First-principles data

Task: estimate the optB88-vdW//rev-vdW-DF2 result for NH₂ on Rh(100) (1.16 nm² cell).
Answer: mean formation energy per adsorbate (0.9 per nm², against NH3(g) and H2(g)) -0.83 eV, mean formation energy per adsorbate (3.4 per nm², against NH3(g) and H2(g)) -0.77 eV, mean formation energy per adsorbate (5.2 per nm², against NH3(g) and H2(g)) -0.73 eV, mean formation energy per adsorbate (6.9 per nm², against NH3(g) and H2(g)) -0.70 eV, mean formation energy per adsorbate (8.6 per nm², against NH3(g) and H2(g)) -0.52 eV and mean formation energy per adsorbate (10.3 per nm², against NH3(g) and H2(g)) -0.36 eV

Task: estimate the r²SCAN+rVV10//rev-vdW-DF2 result for an adlayer of CuCp on Al/Cu-terminated θ-CuAl2(101) (1.41 nm² cell) (remark: not checked against measurements; may be far too high, as forms that rebuild the surface were set aside).
Answer: mean formation energy per adsorbate (5.0 per nm², against Cu(s), CH4(g) and H2(g)) 6.65 eV